Simulation summary

According to GFN1-xTB (tight binding), monoclinic Ga5AlP5As (Cm, no. 8) (biaxial ε_∥ = -1%, (001) plane) has a V/N of 23.4 Å³ per atom.

According to DFT-HSE06, rutile SnO2 has a theoretical E_g of 2.37 eV. In experiments on it, the band gap is 3.6 eV (n-type).

At the DFT-PBEsol level, tetragonal ScSi2NbO8 (I-4m2, no. 119) shows a hole conductivity effective mass (directional harmonic mean) of 2.246 m0.

At the DFT-r2SCAN level, rhombohedral ScInO3 (R-3, no. 148) (biaxial ε_∥ = +0.5%, (0001) plane) shows a theoretical E_g of 3.60 eV.

According to DFT-PBEsol, rhombohedral ZnNi3O4 (R-3m, no. 166) has a formation enthalpy of -0.85 eV atom⁻¹.

At the DFT-HSE06 level, normal spinel Mg2TiO4 (Fd-3m, no. 227) (in the unit cell of Fe2TiO4) shows a theoretical E_g of 6.32 eV.

At the DFT-PBEsol level, Sn5C3Ge2 (P3m1) shows a D_calc of 6.395 g/cc, an average nearest-neighbor distance ⟨d_NN⟩ of 2.352 Å, a cell parameter a of 3.538 Å, a unit cell dimension c of 18.56 Å and a first-shell ⟨d⟩ at the Sn site of 2.372 Å.

According to r2SCANh+D4, monoclinic Cu2InGaO4 (C2/m, no. 12) (-1% [001] uniaxial strain) has a theoretical E_g of 1.63 eV.

At the AM05 level, tetragonal Cd2SSe (P-4m2, no. 115) shows a bulk modulus B of 54 GPa.

At the DFT-PBEsol level, tetragonal TiMg (P4/mmm, no. 123) shows a D_calc of 3.193 g/cc, an average nearest-neighbor distance ⟨d_NN⟩ of 2.884 Å, a cell parameter a of 2.884 Å, a unit cell dimension c of 4.513 Å and a shortest distance between titanium and a neighbouring atom of 2.884 Å.

At the PET-OMAD-S (machine-learned potential) level, PbGe7 (P3m1) (at 1 GPa) shows a V/N of 24.4 Å³ per atom.

According to GFN1-xTB (tight binding), trigonal NbWS2Se2 (P3m1, no. 156) has an electronic density of states near the Fermi level (within about 0.2 eV) of 0.770 states/eV per atom, a single-crystal elastic constant C11 of 139.0 GPa, a single-crystal elastic constant C12 of 34.67 GPa, a single-crystal elastic constant C13 of 16.11 GPa, a single-crystal elastic constant C33 of 92.84 GPa and a single-crystal elastic constant C44 of -3.51 GPa.

According to SevenNet-l3i5 (machine-learned potential), rhombohedral Zr3Mo3GaSn (R3, no. 146) has a V/N of 18.5 Å³ per atom.

At the DFT-r2SCAN level, rhombohedral AlBN2 (R3m, no. 160) (biaxial ε_∥ = -2%, (0001) plane) shows a cell parameter a of 2.795 Å, a unit cell dimension c of 14.05 Å, a D_calc of 3.449 g/cc, an average nearest-neighbor distance ⟨d_NN⟩ of 1.631 Å, a minimum first-shell distance around Al of 1.781 Å and a longest Al–X distance (X = first-shell neighbor) of 1.872 Å.

According to DFT-PBEsol, monoclinic LiCo2S2O2 (Cm, no. 8) (biaxial ε_∥ = +2.4%, (001) plane) has an elastic strain energy of 5.875 meV/atom and an average in-plane normal stress (+ tensile, − compressive) of 3.604 GPa.

At the HSE06@PBE level, tetragonal KLaZr2O6 (I-42m, no. 121) (biaxial ε_∥ = +1.6%, (001) plane) shows a theoretical minimum direct band gap of 5.407 eV.

At the DFT-PBE level, orthorhombic Al4P3N (Amm2, no. 38) shows a bulk modulus B of 93 GPa.

According to DFT-PBEsol, CoNiSi4 (R-3m) (-0.8% biaxial strain in the (0001) plane) has a V/N of 12.5 Å³ per atom.

At the PBE+D3(BJ) level, WSTe (P-6m2) shows a V/N of 20.5 Å³ per atom.

At the DFT-PBEsol level, cubic HfSiO4 (F-43m, no. 216) (at p = 1.5 GPa) (remark: doubtful) shows a cell parameter a of 8.146 Å and an average nearest-neighbor distance ⟨d_NN⟩ of 1.665 Å.

At the MACE-MPA-0 (machine-learned potential) level, trigonal In2GaPAs2 (P3m1, no. 156) shows a V/N of 26.7 Å³ per atom.

At the DFT (LDA) level, tetragonal BaTiV2O8 (I-4m2, no. 119) (at p = 3 GPa) shows a V/N of 12.7 Å³ per atom.

At the PET-OMat-S+D3(BJ) (machine-learned potential) level, monoclinic HfZr2TiO8 (Pm, no. 6) (biaxial ε_∥ = -1.5%, (100) plane) shows a V/N of 11.1 Å³ per atom.

At the DFT-r2SCAN level, TaW2Mo2C5 (P3m1) (at 6 GPa) shows an electronic density of states near the Fermi level (within about 0.2 eV) of 0.257 states/eV per atom.